First-principles data

N5 Th4 Ti1 in Immm, #71
functional: PBEsol
net spin moment: 0.0 Bohr magnetons per atom

N2 Ta1 Ti1 in R-3m, #166
functional: revTPSS
net spin moment: 0.0 Bohr magnetons per atom

Al4 As6 Cl2 Mg3 S8 in P-3m1, #164
functional: r²SCAN+rVV10
net spin moment: 0.0 Bohr magnetons per atom

Ge1 Tc1 in P2_13, #198
functional: r2SCAN
net spin moment: 0.0 Bohr magnetons per atom